Cd₂ZnSSe₂ (No. 6), neutral Cd vacancy (site 1 of 4), 48-atom host supercell; DFT (PBEsol) (remark: doubtful); net spin moment of the cell: 0.261 μB; largest spin moment on one atom: 0.024 μB
w-aluminium nitride, Ru incorporated on the Al sublattice, on 1 of 36 sublattice sites; DFT (PBEsol); substitution energy: 6.74 eV
NbAu2 (P6/mmm), Zn substituting for Nb, 1 in 9; DFT (PBEsol); density of states within about 0.4 eV of the Fermi level: 0.411 states/eV per atom
Ni₂Cu (No. 141), (001) surface plane, 5.2 Å thick layer; HSE06 hybrid DFT (remark: doubtful); work function: 4.24 eV